First-principles data

| crystal | functional | remark | forward activation barrier from the adsorbed reactant [eV] | transition-state energy relative to the gas-phase reactant [eV] |
|---|---|---|---|---|
| dissociation of adsorbed CH$_3$C(CH$_2$)NH$_2$ into CH$_2$C(CH$_2$)NH$_2$* and H* on Al-terminated θ-CuAl$_2$(001) | rev-vdW-DF2 | this method missed its lab check | 1.51 | -0.31 |